| Compound | Symmetry | Case | Method | Remark | Surface energy σ [J/m²] |
|---|---|---|---|---|---|
| tetragonal MgSc<sub>2</sub>Co | P4/mmm, #123 | (110) slab, 6.6 Å thick film | PET-OMat-S (machine-learned potential) | - | 1.08 |
| tetragonal CdHg<sub>4</sub>Se<sub>4</sub>Te | I-4m2, #119 | (100) slab, 6.6 Å thick film | SCAN+rVV10 | doubtful: it includes the strain energy of another functional's geometry | 0.31 |